First-principles data

ZnMn2S4 (Fd-3m, cubic) was studied in DFT-r2SCAN, where its nearest neighbours (Zn–S) equals 2.33 Å and its nearest neighbours (Mn–S) equals 2.45 Å. Interstitial Te in Zn3BeTe4 (P-43m) was studied in DFT-HSE06, where its transition level above valence band (+2/+1) equals 0.03 eV, its transition level below conduction band (+2/+1) equals 2.75 eV, its transition level above valence band (+1/0) equals 0.30 eV, its transition level below conduction band (+1/0) equals 2.48 eV, its transition level above valence band (0/-2) equals 2.10 eV and its transition level below conduction band (0/-2) equals 0.68 eV. The (100) surface of C10H8ClMnN3O2 (P-1, triclinic) (2 H termination above H) was studied in r2SCAN+rVV10, where its outer atoms move out from slab middle (H) equals 0.02 Å. The (001) surface of tin(II) sulfate (Pnma, orthorhombic) (O termination above O and S, from the bulk band edges) was studied in r2SCAN+rVV10, where its electron affinity equals 3.25 eV.